Computed values

According to HSE03, Sc4In2O9 [Cm] (remark: doubtful: it includes the strain energy of another functional's geometry) has a formation energy referenced to the C2/m phases of In2O3 and Sc2O3 of 20.14 meV/atom.